Calculated properties

According to LAK on r²SCAN geometries, an O atom (bonded to 1 In and 3 Zn at 1.97 to 2.16 Å) in amorphous indium-zinc oxide (1:5 In:Zn) (defect-free, quenched sample 1) (remark: such values missed their lab check; a learned potential made the glass) has a NQCC C_Q for ¹⁷O of -2.52 MHz. At the harmonic transition-state theory on optB88-vdW//rev-vdW-DF2 level, the elementary step Al(CH$_3$)$_2$Cl$_2$* + * → Al(CH$_3$)$_2$Cl* + Cl* on Al$_3$Ti(110) with Al termination (remark: the same calculation in rev-vdW-DF2 missed its lab check on barriers; the saddle is mainly another motion than the bond's breaking) shows a log10(k$_f$/s⁻¹) at 200 °C of 7.3, a log10(k$_f$/s⁻¹) at 300 °C of 8.3 and a log10(k$_f$/s⁻¹) at 400 °C of 8.9. At the rev-vdW-DF2 level, SiH$_3$CH$_2$CHCH$_2$ on MnP-type RhSi(011), Si-terminated, in the b < a < c axis setting shows a ΔE$_{ZPE}$,ads of 0.01 eV, a Bader charge on the adsorbate (net) of -1.13 e, an adsorbate-induced work function change, one adsorbate per 1.58 nm² of -0.28 eV and a highest harmonic vibrational frequency of the adsorbate of 2961 1/cm. At the PBE0-D3(BJ)/SMD//B3LYP-D4 with no outer waters level, the aqueous conversion of [Sb(C2H3O2)(OH)2(H2O)] (seesaw, singlet, ligand bound by 1 carboxyl O) to [Sb(C2H3O2)(OH)2] (trigonal pyramidal, singlet, ligand bound by 1 carboxyl O) (balanced by liquid water; ligand, in any protonation state: acetate) (remark: not checked against measurements) shows a standard Gibbs free energy change at 25 °C of -8.2 kJ mol⁻¹. At the r²SCAN+rVV10//rev-vdW-DF2 level, the reaction MoCp2Cl* → MoCpCl* + (Cp)* on Mo(110) (remark: the same calculation in rev-vdW-DF2 missed its lab check; further bonds break past the saddle) shows an activation energy from the adsorbed reactant of 0.53 eV. At the optB88-vdW//r²SCAN+rVV10 level, the reaction N-H* + Si2Cl6 → N-Si(SiCl3)Cl2* + HCl on amorphous Si$_3$N$_4$ surface with 4.3 NH$_2$ nm⁻² and 4.3 NH nm⁻² (1.16 nm² cell) (remark: not checked against measurements; its edge-sharing tetrahedra may be unusually reactive; one patch of a glass that a learned potential made; the slab has a lower form) shows a reaction energy including product desorption, relative to the separated reactants of -0.49 eV. According to DFT-r2SCAN, 3C-SiC (F-43m) with B on 3.7% of the Si sites (1.8×10²¹ cm⁻³) (periodic array of neutral dopants, at the undoped r2SCAN lattice, no spin-orbit coupling) (remark: not checked against measurements) has a band velocity at E$_F$ normalised to the undoped value after correction for band folding by the dopant array of 1, a fraction of spectral weight remaining in the unfolded band at the Fermi surface (FS) of 95 %, a relative B weight in the band's Fermi-surface states of 2.0 % and a fraction of the band on the replaced host atom prior to doping, at the Fermi surface of 1.0 %. According to ωB97X-D3(BJ), the gas-phase reaction between MoOCl$_3$ and SiH$_4$ yielding the addition product MoH(SiH$_3$O)Cl$_3$ has a reaction entropy change ΔS at 298 K and a pressure of 1 bar of -130.7 J/(mol K) and a ΔZPVE from reactants to products of 9.5 kJ mol⁻¹. According to r²SCAN+rVV10, Ir_4 on TiN(111) whose next N layer is fully replaced by NH (lowest form found, unreacted with the surface) (remark: this method missed its lab check; rests on an intact structure that is metastable against reacting with the surface; an idealized termination) has an energy released per atom when isolated adatoms aggregate into the cluster (positive if exothermic) of 1.17 eV, an energy cost of splitting off one atom as an isolated adatom of 2.00 eV, an excess energy per atom relative to the bulk metal of 3.41 eV, an E$_b$/n relative to isolated gas-phase atoms (positive = bound) of 4.17 eV and an E_2 + E_2 − E$_N$ (adsorbed clusters, N the total number of atoms) of 2.95 eV. According to rev-vdW-DF2, atomic Si adsorbed on Si-terminated NiSi2(111) has a shortest adsorbate-to-substrate Si–Ni bond distance of 2.48 Å and a shortest adsorbate-surface Si-Si bond length of 2.50 Å. According to HSE06-D3(BJ)//r²SCAN+rVV10, the reaction [C2H2N3]* + Mo(CO)6 → [C2H2N3]Mo(CO)5* + CO at a full inhibitor layer of 1,2,4-triazole (bound by triazole + OH* → C2H2N3* + H2O; 3.4 per nm²), less one molecule per cell, on amorphous SiO$_2$ with 4.1 OH per 100 Å² of surface (1.45 nm² cell) (remark: not checked against measurements; one patch of a glass that a learned potential made; the slab has a lower form) has a reaction energy to the adsorbed products, relative to the separated reactants of -0.13 eV and a reaction energy including product desorption, relative to the separated reactants of 0.21 eV. According to DFT-r2SCAN, B at the Ru/TiN coincidence phase boundary, (0001) plane of Ru against the N-terminated (111) plane of TiN (one solute atom per 1.01 nm², matched at 16:13 surface cells, rotated by 13.9°, TiN strained by 0.3% and 0.3%) (remark: not checked against measurements; an idealized interface, with no sites tried inside the TiN) has a surface segregation energy of an interstitial solute from bulk Ru onto the TiN fracture surface (< 0 when bound) of -2.74 eV.